Ag (Fm-3m), Cu on Ag's site by r2SCAN + defect scattering theory → Δρ0/c in the dilute limit 0.057 μΩ cm per at.%
CH3NH2* dissociation to CH3NH* + H* at the (111) surface of molybdenum by rev-vdW-DF2 (remark: not checked against measurements) → ΔE_rxn (species adsorbed separately) -0.67 eV
Nb(CH3)3Cl2* + H* → Nb(CH3)3Cl* + HCl* on Si-terminated NbSi2(10-12) by harmonic transition-state theory on rev-vdW-DF2 (remark: this method missed its lab check on barriers; a lower path, on which other bonds change too, may exist) → log10 k_fwd (s⁻¹ per site, unit coverages) at 200 °C -5.3, log10 k_fwd (s⁻¹ per site, unit coverages) at 300 °C -1.9, log10 k_fwd (s⁻¹ per site, unit coverages) at 400 °C 0.5, log10 of the backward rate constant in site⁻¹ s⁻¹ at 300 °C and unit coverages 4.2
Si(100)-(2×1), with one H on each dimer atom, reaction BuSH → SBu* + H* (by S-H scission, opening one of the surface's Si-Si bonds; BuSH = butanethiol), 1.18 nm² cell by r2SCAN+rVV10 → newly formed H-Si bond length in the product 1.49 Å, newly formed S-Si bond length in the product 2.15 Å
a-InGaZnO4 cooled at a rate of 270 × 10¹² K/s, In atom (with a share of the trapped electrons; neighbours O at 2.17, 2.25 and 2.48 Å; nearest metal Zn at 2.65 Å; 3.49 Å from the defect) at interstitial H (charge -1; as a hydroxyl; nearest metals Ga at 2.5 Å, Zn at 2.6 Å, Zn at 2.7 Å, In at 2.7 Å and Zn at 2.8 Å) by r2SCAN ΔSCF (remark: not checked against measurements; a learned potential made the glass; it may ionize in a larger cell; metals trap two of the electrons, and in HSE06 such forms are almost never as stable as charge +1; includes a lasting rearrangement of the glass; without the cell's charged background, about 0.2 eV higher per unit of positive charge) → In 3d binding energy relative to the average for indium in the defect-free film -0.26 eV
amorphous In-Ga-Zn oxide (In:Ga:Zn = 1:1:2), O atom (bonded to 2 Ga and 2 Zn; 3.91 Å from the defect) at an O vacancy holding one H (charge -1; as H on metal; the missing O was bonded to 2 Ga and 1 Zn; nearest metals In at 1.8 Å, Zn at 2.1 Å, Ga at 2.7 Å, In at 3.0 Å and Ga at 3.1 Å) by r2SCAN (remark: not checked against measurements; a learned potential made the glass; it may ionize in a larger cell; metals trap two of the electrons, and in HSE06 such forms are almost never as stable as charge +1; without the cell's charged background, about 0.2 eV higher per unit of positive charge; with the core hole its sign may differ) → initial-state O 1s core-level binding energy shift relative to the O average in the defect-free film 1.28 eV, change in the atom's initial-state O 1s binding energy on introducing the defect -0.08 eV
ordered Sc0.125Al0.875N (Cm), Hf on the Al site, ordered alloy, Wyckoff position 2a, coordinated by 4 N at an average distance of 1.91 Å by DD-RSH-CAM → distance between Hf and its nearest neighbor N in the +1 charge state 2.03 Å, Hf dopant offset from the lattice site at q = +1 0.05 Å, distance between Hf and its nearest neighbor N in the 0 charge state 2.06 Å, Hf dopant offset from the lattice site at q = 0 0.18 Å, distance between Hf and its nearest neighbor N in the -1 charge state 2.08 Å, Hf dopant offset from the lattice site at q = -1 0.31 Å
the gas-phase dissociative ionization e⁻ + Sb(CF3)2 → Sb(CF3)⁺ + CF3 + 2 e⁻ by PBE0-D3(BJ)//ωB97X-D3(BJ) (remark: not checked against measurements) → Eth (thermochemical, 0 K) 11.14 eV
clean ruthenium (0001) surface, reaction Hf(NO3)4 → HfN4O11* + O* (in which further bonds part too), lateral cell area: 1.01 nm² by optB88-vdW//r2SCAN+rVV10 (remark: not checked against measurements; other bonds change too) → ΔE, separated reactants → adsorbed products -6.58 eV
monoclinic HfO2 (P2_1/c), complex of N on the O site and In on the Hf site, charge +1, at a 3-fold site of O, C1 symmetry, atom: the defect's N, with 1 O and 2 Hf as neighbours by r2SCAN → single-atom spring constant k_max along the stiffest direction with all other atoms clamped 29.8 eV/Å², on-site force constant along the intermediate principal axis (all other atoms fixed) 17.6 eV/Å², minimum principal value of the onsite force-constant tensor Φii (all other atoms clamped) 6.24 eV/Å²
Sc-doped, O-deficient tetragonal Hf0.5Zr0.5O2 (P42/nmc) with Sc on 6.25% of cation sites and compensating vacancies on 1.56% of O sites, coherent with the (111) plane of the polar phase at +3% biaxial strain, in its own most stable orientation, one SQS supercell (Hf15Zr15Sc2O63) by HSE06 on r2SCAN+rVV10 geometries (remark: not checked against measurements; the tetragonal cell is distorted, and is tetragonal only on average) → top of the occupied states relative to that of the polar orthorhombic Pca2_1 film, anion-aligned -0.07 eV, anion-aligned conduction band edge, with the polar Pca21 film's conduction band edge as zero 0.34 eV
yttrium gold silicide (YAu2Si2) (I4/mmm), DFT-r2SCAN optimised crystal structure by LAK → ρλ along the a axis at constant λ 18.4 ×10⁻¹⁶ Ω m², product of bulk resistivity and electron mean free path for current along c, with constant mean free path 16.2 ×10⁻¹⁶ Ω m², ratio λ/⟨σ⟩ of mean free path to direction-averaged conductivity (constant λ) 17.6 ×10⁻¹⁶ Ω m²
rearranged form of amorphous SiO2 with F, recoil ejection of F from the surface, 8.741 eV primary knock-on atom F in the topmost position, 1 F–Si bond to the slab, directed along the normal toward vacuum, 1.45 nm² cell, 0 K, one simulation by r2SCAN molecular dynamics (remark: a learned potential made the glass) → attractive force drawing F back to the surface after 5.93 fs 4.86 eV/Å, attractive force drawing F back to the surface after 12.92 fs 4.23 eV/Å, attractive force drawing F back to the surface after 21.68 fs 2.85 eV/Å, attractive force drawing F back to the surface after 32.79 fs 1.42 eV/Å, attractive force drawing F back to the surface after 46.16 fs 0.66 eV/Å, attractive force drawing F back to the surface after 61.28 fs 0.33 eV/Å
the reaction CH3C(CH2)(CH3)N* → CH3C(CH2)CH3* + N* on Si-terminated Mo3Si(110) by RPBE//rev-vdW-DF2 (remark: not checked against measurements) → ΔE_rxn (species adsorbed separately) 0.75 eV
Y substituted at the Ta position in non-crystalline Ta2N, sample mean, one value per site by PBEsol on r2SCAN geometries (remark: not checked against measurements; a learned potential made the glass) → substitution energy relative to bulk Y and bulk Ta 0.23 eV
alpha-GeTe, I on the Te site, using elemental reference phases for the atomic chemical potentials by r2SCAN+rVV10 with HSE06 band edges (remark: not checked against measurements) → formation energy for EF in the middle of the band gap 0.55 eV, lowest-formation-energy charge state at midgap 1 e